When CdCe (space group P4/mmm) is calculated with DFT (r2SCAN), the net spin moment is 0.00 μ_B/atom.